Within r²SCAN+rVV10, RbAgB2Cl8 (No. 148) is found to have a band centre from the valence band top (filled shells, Cl 3p) of -2.53 eV.
Within r2SCAN meta-GGA, MnGa2S4 (I-4) is found to have a band centre from the valence band top (filled shells, S 3p) of -2.55 eV.
Within r²SCAN+rVV10, RbCeSe2 (No. 166) is found to have a band centre from the valence band top (filled shells, Se 4p) of -2.59 eV.
Within r²SCAN+rVV10, Cs2LaBiS4 (P2/m) is found to have a band centre from the valence band top (filled shells, Bi 6s) of -9.54 eV, an electrons per atom (filled shells, Bi 6p) of 2.1, an electrons per atom (filled shells, S 3p) of 4.9 and a band centre from the valence band top (filled shells, S 3p) of -1.42 eV.
Within r²SCAN+rVV10, Na2MnHf2Te6 (No. 12) is found to have a band centre from the valence band top (filled shells, Te 5p) of -2.53 eV.
Within r²SCAN+rVV10, MnGeS3 (No. 14) is found to have a band centre from the valence band top (filled shells, S 3p) of -3.12 eV.
BaCeCuTeSe2 (No. 63) was studied in r²SCAN+rVV10, where its band centre from the valence band top (filled shells, Se 4p) equals -3.01 eV.
CsMgSbTe3 (P21/m) was studied in r²SCAN+rVV10, where its band centre from the valence band top (filled shells, Te 5s) equals -10.42 eV, its electrons per atom (filled shells, Te 5p) equals 4.8 and its band centre from the valence band top (filled shells, Te 5p) equals -1.80 eV.
K2Y4Cu4Se9 (No. 12) was studied in r2SCAN meta-GGA, where its band centre from the valence band top (filled shells, Se 4p) equals -3.03 eV.
Within r²SCAN+rVV10, CsBiIn2I6 (No. 146) is found to have a band centre from the valence band top (filled shells, In 5s) of -3.31 eV, an electrons per atom (filled shells, In 5p) of 1.1, an electrons per atom (filled shells, I 5p) of 5.3 and a band centre from the valence band top (filled shells, I 5p) of -2.55 eV.
BaAg2SiTe2S2 (No. 5) was studied in r²SCAN+rVV10, where its band centre from the valence band top (filled shells, Te 5s) equals -11.43 eV, its electrons per atom (filled shells, Te 5p) equals 4.7, its band centre from the valence band top (filled shells, Te 5p) equals -2.87 eV, its electrons per atom (filled shells, S 3p) equals 4.9 and its band centre from the valence band top (filled shells, S 3p) equals -3.47 eV.
Within r²SCAN+rVV10, K2Ag2PuSe4 (No. 12) is found to have a band centre from the valence band top (filled shells, Pu 5f) of -1.42 eV, an electrons per atom (filled shells, Se 4p) of 4.7 and a band centre from the valence band top (filled shells, Se 4p) of -2.24 eV.
K2UI2Cl4 (C2/m) was studied in r²SCAN+U, where its band centre from the valence band top (filled shells, I 5p) equals -1.08 eV, its electrons per atom (filled shells, Cl 3p) equals 5.4 and its band centre from the valence band top (filled shells, Cl 3p) equals -2.73 eV.
La3ScTe6 (Pnnm) was studied in r²SCAN+rVV10, where its band centre from the valence band top (filled shells, Te 5s) equals -10.82 eV, its electrons per atom (filled shells, Te 5p) equals 4.5 and its band centre from the valence band top (filled shells, Te 5p) equals -2.45 eV.
Cs3Sb2Br9 (cesium antimony bromide) (No. 164) was studied in r²SCAN+rVV10, where its band centre from the valence band top (filled shells, Br 4p) equals -2.40 eV.
Within r²SCAN+rVV10, CaGa2Te4 (No. 97) is found to have a band centre from the valence band top (filled shells, Te 5p) of -2.17 eV.
K2CeI2Cl4 (No. 12) was studied in r²SCAN+rVV10, where its band centre from the valence band top (filled shells, I 5p) equals -0.58 eV, its electrons per atom (filled shells, Cl 3p) equals 5.4 and its band centre from the valence band top (filled shells, Cl 3p) equals -1.97 eV.
Within r²SCAN+rVV10, Cs3Sn2Br5Cl2 (No. 139) is found to have a band centre from the valence band top (filled shells, Br 4p) of -3.66 eV, an electrons per atom (filled shells, Cl 3p) of 5.6 and a band centre from the valence band top (filled shells, Cl 3p) of -3.64 eV.
Tl3Ac2SbTe6 (C2/m) was studied in r²SCAN+rVV10, where its band centre from the valence band top (filled shells, Te 5p) equals -1.95 eV.
Within r²SCAN+rVV10, Sn2SCl2 (No. 11) is found to have a band centre from the valence band top (filled shells, Cl 3p) of -3.68 eV.
Within r²SCAN+rVV10, AuSbBr4 (No. 15) is found to have a band centre from the valence band top (filled shells, Br 4p) of -2.43 eV.
Within r²SCAN+rVV10, FrZnCmS3 (No. 63) is found to have a band centre from the valence band top (filled shells, S 3p) of -1.73 eV.
RbAgLaBr5 (No. 15) was studied in r²SCAN+rVV10, where its band centre from the valence band top (filled shells, La 4f) equals -1.31 eV, its electrons per atom (filled shells, Br 4p) equals 5.5 and its band centre from the valence band top (filled shells, Br 4p) equals -1.77 eV.
KAgNpS3 (No. 63) was studied in r2SCAN meta-GGA, where its band centre from the valence band top (filled shells, Np 5f) equals -0.80 eV, its electrons per atom (filled shells, S 3p) equals 4.7 and its band centre from the valence band top (filled shells, S 3p) equals -2.30 eV.
CsEuI2Cl (No. 127) was studied in r²SCAN+rVV10, where its band centre from the valence band top (filled shells, I 5p) equals -4.09 eV, its electrons per atom (filled shells, Cl 3p) equals 5.5 and its band centre from the valence band top (filled shells, Cl 3p) equals -4.92 eV.
CsSnIBr2 (P4/mmm) was studied in r²SCAN+rVV10, where its band centre from the valence band top (filled shells, I 5p) equals -3.51 eV, its electrons per atom (filled shells, Br 4p) equals 5.5 and its band centre from the valence band top (filled shells, Br 4p) equals -3.87 eV.
Cs2ThSe3 (No. 12) was studied in r²SCAN+rVV10, where its band centre from the valence band top (filled shells, Se 4p) equals -1.09 eV.
CsGdZnTe3 (Cmcm) was studied in r²SCAN+rVV10, where its band centre from the valence band top (filled shells, Zn 3d) equals -6.88 eV, its electrons per atom (filled shells, Te 5s) equals 1.8, its band centre from the valence band top (filled shells, Te 5s) equals -10.51 eV, its electrons per atom (filled shells, Te 5p) equals 4.8 and its band centre from the valence band top (filled shells, Te 5p) equals -1.81 eV.
NaSbSeS (No. 160) was studied in r2SCAN meta-GGA, where its band centre from the valence band top (filled shells, S 3p) equals -2.50 eV.
Within r²SCAN+rVV10, Tl3CeU2Te6 (No. 12) is found to have a band centre from the valence band top (filled shells, Te 5p) of -2.71 eV.
Within r²SCAN+rVV10, LiSn2As3 (No. 9) is found to have a band centre from the valence band top (filled shells, As 4p) of -2.48 eV.
Within r²SCAN+rVV10, RbMgPuTe3 (No. 11) is found to have a band centre from the valence band top (filled shells, Te 5s) of -10.64 eV, an electrons per atom (filled shells, Te 5p) of 4.8 and a band centre from the valence band top (filled shells, Te 5p) of -2.19 eV.